We ran r2SCAN on tetragonal Mn₂Fe₅In in I4/mmm (on the lattice of Mn2Fe5Al) (remark: doubtful) and found that its single-crystal elastic constant C44 is 134.0 GPa, its Poisson's ratio (Hill) is 0.322, its isotropic aggregate V_P is 6.086 km/s, its S-wave velocity of the polycrystalline material is 3.121 km/s and its θ_D from the mean sound velocity is 457.3 K. We ran MACE-MPA-0 (machine-learned potential) on hexagonal Co₂Ni₂GaSb in P-6m2 and found that its single-crystal elastic constant C44 is 16.70 GPa, its Poisson's ratio (Hill) is 0.424, its isotropic aggregate V_P is 4.766 km/s, its S-wave velocity of the polycrystalline material is 1.726 km/s and its θ_D from the mean sound velocity is 249.5 K. When tetragonal MnFeNi₄Ga₂ in P4/mmm is calculated with MACE-MPA-0 (machine-learned potential), the single-crystal elastic constant C44 is 106.8 GPa, the Poisson's ratio (Hill) is 0.307, the isotropic aggregate V_P is 5.523 km/s, the S-wave velocity of the polycrystalline material is 2.912 km/s and the θ_D from the mean sound velocity is 422.2 K. When Ti2TaMoRh2 in P4mm is calculated with PET-OMat-S (machine-learned potential), the single-crystal elastic constant C44 is 39.62 GPa, the Poisson's ratio (Hill) is 0.388, the isotropic aggregate V_P is 4.703 km/s, the S-wave velocity of the polycrystalline material is 2.016 km/s and the θ_D from the mean sound velocity is 270.2 K. When NiAs-type ScTe in P6₃/mmc is calculated with PET-OMat-S (machine-learned potential), the single-crystal elastic constant C44 is 56.87 GPa, the Poisson's ratio (Hill) is 0.290, the isotropic aggregate V_P is 4.397 km/s, the S-wave velocity of the polycrystalline material is 2.391 km/s and the θ_D from the mean sound velocity is 268.1 K. We ran SevenNet-0 (machine-learned potential) on rhombohedral CdCr₂VO₆ in R3 and found that its single-crystal elastic constant C44 is 53.94 GPa, its Poisson's ratio (Hill) is 0.364, its isotropic aggregate V_P is 6.594 km/s, its S-wave velocity of the polycrystalline material is 3.045 km/s and its θ_D from the mean sound velocity is 459.0 K. We ran PET-MAD-S 1.6 (machine-learned potential) on tetragonal SrMoO₄ in I4₁/amd and found that its single-crystal elastic constant C44 is 21.59 GPa, its Poisson's ratio (Hill) is 0.344, its isotropic aggregate V_P is 4.875 km/s, its S-wave velocity of the polycrystalline material is 2.379 km/s and its θ_D from the mean sound velocity is 310.9 K. Experimentally, SrMoO4 (I41/a) has a Poisson's ratio of 0.3, a longitudinal speed of sound of 5.106 km/s (298 K, Hill average from single-crystal elastic constants, ultrasonic pulse) and a transverse speed of sound of 2.83 km/s (298 K, Hill average from single-crystal elastic constants, ultrasonic pulse). Experimentally, SrMoO4 (scheelite, I41/a) has a Debye temperature of 252 K (from elastic constants). When Fe2CoPt2Ni in P4mm is calculated with EAM (force field), the single-crystal elastic constant C44 is 96.39 GPa, the Poisson's ratio (Hill) is 0.373, the isotropic aggregate V_P is 4.269 km/s, the S-wave velocity of the polycrystalline material is 1.921 km/s and the θ_D from the mean sound velocity is 280.3 K.